Calculated properties

GaSb (F-43m), in shear on (001) along [110], other stresses relaxed
functional: r2SCAN meta-GGA
distance between the Ga-Sb neighbours that the load stretches most (at 0% shear strain): 2.657 Å
distance between the Ga-Sb neighbours that the load stretches most (at 1.4% shear strain): 2.665 Å
distance between the Ga-Sb neighbours that the load stretches most (at 3.5% shear strain): 2.677 Å
distance between the Ga-Sb neighbours that the load stretches most (at 7% shear strain): 2.700 Å
distance between the Ga-Sb neighbours that the load stretches most (at 10.5% shear strain): 2.724 Å
distance between the Ga-Sb neighbours that the load stretches most (at 14% shear strain): 2.749 Å